We ran hybrid DFT (HSE06) on L21 AlNi₂Mn and found that its net spin moment is 1.49 μB per atom.
When MnCuPt8 (P4/m) is calculated with hybrid DFT (HSE06) (remark: not the ground state), the net spin moment is 0.76 μB per atom.